First-principles data

* Hg3S2Se (space group #9): HSE06 hybrid DFT energy of formation -0.27 eV/atom